Computed values

Task: estimate the PBEsol on HSE06 geometries result for As on Si's site next to C on Si's site in α-quartz SiO2 (P3221) (charge 0, spin 1/2, about C1 symmetry, nucleus: As with 4 O at 1.73 to 1.90 Å, part of the defect and with the most spin) (remark: this charge is never the stable one).
Answer: CQ(⁷⁵As) -77.3 MHz and Voronoi spin population of the atom 0.350 electrons